With DD-PBE0 on HSE06 geometries, we obtain for the H-Ge pair (H_{i}–Ge_{Al}) in wurtzite AlN (charge -1, spin 1/2, about Cs symmetry, nucleus: Al with 4 N at 1.85 to 1.90 Å, 3.18 Å from the atom with the most spin) (remark: this charge is never the stable one) a ²⁷Al quadrupolar coupling constant of -3.93 MHz and an integrated spin magnetization in the atom's Voronoi volume of 0.000 electrons.